Simulation summary

* monoclinic Na2LiN9 in C2/m, no. 12: HSE06 (remark: doubtful: it includes the strain energy of another functional's geometry) energy of mixing from NaN3 and LiN3 in the R-3m structure 7.817 meV/atom